Calculated properties

## elementary step BH3* + Cl* ⟶ BH2* + HCl* on Cl-precovered Ru(0001) at 5.9 Cl per nm², 1.02 nm² cell
r2SCAN+rVV10//rev-vdW-DF2 results
remark: the same calculation in rev-vdW-DF2 missed its lab check on clean surfaces' barriers
activation barrier with respect to the separately adsorbed reactants: 1.75 eV
reverse activation energy relative to the separately adsorbed products: 1.03 eV

## reaction Ir(EtCp)(CO)2* + O* → Ir(CO)2* + cyclo[C(CH2CH3)(O)CHCHCHCH]* on Ir(111) precovered with 7.4 O per nm², 1.61 nm² cell
RPBE//rev-vdW-DF2 results
remark: the barrier may be too low, as DFT didn't follow the whole path; DFT didn't follow the whole path
activation barrier with respect to the separately adsorbed reactants: 1.85 eV

## surface step RhCl(PF3)2* + B* → Rh(PF3)2* + BCl* on the (100) face of rhodium
optB88-vdW//rev-vdW-DF2 results
remark: the same calculation in rev-vdW-DF2 missed its lab check; a bond is so stretched that an adsorbate may be little more than its pieces; the barrier may be far too high, as the path may not begin at the reactant's lowest pose
activation barrier with respect to the separately adsorbed reactants: 0.91 eV